DFT results

wurtzite gallium mononitride, W_Ga, charge +1, 2 unpaired electrons, no free-carrier scattering, 1e20 defects/cm³, 300 K, relaxation-time approximation
functional: r2SCAN + T-matrix and Boltzmann transport
remark: this method missed its lab check on dopants that give free carriers; the defect's scattering is probably a little low; leaves out scattering by the defect's spin or reorientation
upper cutoff frequency for 50% of the cumulative phonon thermal conductivity: 2.2 THz
phonon mean free path at 50% cumulative thermal conductivity: 160 nm

carbon (C) (Fd-3m, no. 227), Ru_C, charge +1, 1 unpaired electron, no free-carrier scattering, 1e20 defects/cm³, 300 K, relaxation-time approximation
functional: r2SCAN + T-matrix and Boltzmann transport
remark: this method missed its lab check on dopants that give free carriers; leaves out scattering by the defect's spin or reorientation; rough, as its electronic state depends on the k-points; sensitive to a small gap between the defect's levels
upper cutoff frequency for 50% of the cumulative phonon thermal conductivity: 12 THz
phonon mean free path at 50% cumulative thermal conductivity: 140 nm

α-germanium, Ni_Ge, neutral, 1e20 defects/cm³, 300 K, relaxation-time approximation
functional: PBEsol (partly with r2SCAN force constants) + T-matrix and Boltzmann transport
remark: the same calculation in r2SCAN missed its lab check; rough, as its electronic state depends on the k-points; the host's gap nearly or wholly closes in this functional; rough, as an atom is too loosely held to be harmonic; the force constants are rough
upper cutoff frequency for 50% of the cumulative phonon thermal conductivity: 2.1 THz
phonon mean free path at 50% cumulative thermal conductivity: 63 nm

diamond cubic elemental silicon, Sr_Si, charge +1, 1 unpaired electron, Sr relaxed off the site, no free-carrier scattering, 1e20 defects/cm³, 300 K, relaxation-time approximation
functional: r2SCAN + T-matrix and Boltzmann transport
remark: this method missed its lab check on dopants that give free carriers; leaves out scattering by the defect's spin or reorientation; rough, as its spin state depends on the k-points; rough, as an atom is too loosely held to be harmonic
upper cutoff frequency for 50% of the cumulative phonon thermal conductivity: 1.9 THz
phonon mean free path at 50% cumulative thermal conductivity: 170 nm

IGZO (ZnInGaO4) (R3m, no. 160), Ag_Ga, ordered model, neutral, 1e20 defects/cm³, 300 K, relaxation-time approximation
functional: PBEsol (partly with r2SCAN force constants) + T-matrix and Boltzmann transport
remark: the same calculation in r2SCAN missed its lab check; the real, disordered material conducts heat much less well
upper cutoff frequency for 50% of the cumulative phonon thermal conductivity: 1.3 THz
phonon mean free path at 50% cumulative thermal conductivity: 240 nm

4H-carborundum (P6_3mc, no. 186), Ga_C, 4H polytype, hexagonal (h) C site, neutral, 1 unpaired electron, 1e20 defects/cm³, 300 K, relaxation-time approximation
functional: PBEsol (partly with r2SCAN force constants) + T-matrix and Boltzmann transport
remark: the same calculation in r2SCAN missed its lab check; leaves out scattering by the defect's spin or reorientation; rough, as its electronic state depends on the k-points; sensitive to a small gap between the defect's levels
upper cutoff frequency for 50% of the cumulative phonon thermal conductivity: 2.3 THz
phonon mean free path at 50% cumulative thermal conductivity: 1300 nm

baddeleyite-type hafnium(IV) oxide, As_Hf, charge +1, no free-carrier scattering, 1e20 defects/cm³, 300 K, relaxation-time approximation
functional: r2SCAN + T-matrix and Boltzmann transport
remark: this method missed its lab check on dopants that give free carriers; the defect's scattering is probably a little low; the host's anharmonic force constants fit less well than usual
upper cutoff frequency for 50% of the cumulative phonon thermal conductivity: 2.1 THz
phonon mean free path at 50% cumulative thermal conductivity: 40 nm

bixbyite diindium trioxide (Ia-3, no. 206), Sc_In, C2-symmetric In site, charge +2, no free-carrier scattering, 1e20 defects/cm³, 300 K, relaxation-time approximation
functional: HSE06 (partly with r2SCAN force constants) + T-matrix and Boltzmann transport
remark: the same calculation in r2SCAN missed its lab check on dopants that give free carriers; the defect's scattering is probably a little low
upper cutoff frequency for 50% of the cumulative phonon thermal conductivity: 1.4 THz
phonon mean free path at 50% cumulative thermal conductivity: 120 nm

zinc blende aluminium antimonide, Hf_Al, charge +1, no free-carrier scattering, 1e20 defects/cm³, 300 K, relaxation-time approximation
functional: r2SCAN + T-matrix and Boltzmann transport
remark: this method missed its lab check on dopants that give free carriers; the defect's scattering is probably a little low
upper cutoff frequency for 50% of the cumulative phonon thermal conductivity: 1.7 THz
phonon mean free path at 50% cumulative thermal conductivity: 140 nm

zinc blende boron monophosphide, Co_i, charge +1, 2 unpaired electrons, no free-carrier scattering, 1e20 defects/cm³, 300 K, relaxation-time approximation
functional: PBEsol (partly with r2SCAN force constants) + T-matrix and Boltzmann transport
remark: the same calculation in r2SCAN missed its lab check on dopants that give free carriers; leaves out scattering by the defect's spin or reorientation; from a small supercell, whose images affect the defect strongly
upper cutoff frequency for 50% of the cumulative phonon thermal conductivity: 3.3 THz
phonon mean free path at 50% cumulative thermal conductivity: 500 nm

β-gallium sesquioxide, C_i, charge +4, no free-carrier scattering, 1e20 defects/cm³, 300 K, relaxation-time approximation
functional: HSE06 (partly with r2SCAN force constants) + T-matrix and Boltzmann transport
remark: the same calculation in r2SCAN missed its lab check on dopants that give free carriers; the defect's scattering is probably a little low; rough, as a distortion around the defect is nearly unstable
upper cutoff frequency for 50% of the cumulative phonon thermal conductivity: 2.2 THz
phonon mean free path at 50% cumulative thermal conductivity: 26 nm

wurtzite ZnO (P63mc), interstitial Ni, charge +2, 2 unpaired electrons, no free-carrier scattering, 1e20 defects/cm³, 300 K, relaxation-time approximation
functional: PBEsol (partly with r2SCAN force constants) + T-matrix and Boltzmann transport
remark: the same calculation in r2SCAN missed its lab check on dopants that give free carriers; the defect's scattering is probably a little low; leaves out scattering by the defect's spin or reorientation
upper cutoff frequency for 50% of the cumulative phonon thermal conductivity: 1.6 THz
phonon mean free path at 50% cumulative thermal conductivity: 170 nm

β-trisilicon tetranitride, H_N, 2c (on the threefold axis) N site, charge -2, H relaxed off the site, like an interstitial beside a vacancy, no free-carrier scattering, 1e20 defects/cm³, 300 K, relaxation-time approximation
functional: r2SCAN + T-matrix and Boltzmann transport
remark: this method missed its lab check on dopants that give free carriers; the defect's scattering is probably a little low; this method makes the pure crystal's conductivity far too high
upper cutoff frequency for 50% of the cumulative phonon thermal conductivity: 3.2 THz
phonon mean free path at 50% cumulative thermal conductivity: 340 nm

w-indium mononitride, C_In, charge +1, C relaxed off the site, no free-carrier scattering, 1e20 defects/cm³, 300 K, relaxation-time approximation
functional: PBEsol (partly with r2SCAN force constants) + T-matrix and Boltzmann transport
remark: the same calculation in r2SCAN missed its lab check on dopants that give free carriers; the defect's scattering is probably a little low; from a small supercell, whose images affect the defect strongly; the host's gap nearly or wholly closes in this functional
upper cutoff frequency for 50% of the cumulative phonon thermal conductivity: 1.6 THz
phonon mean free path at 50% cumulative thermal conductivity: 48 nm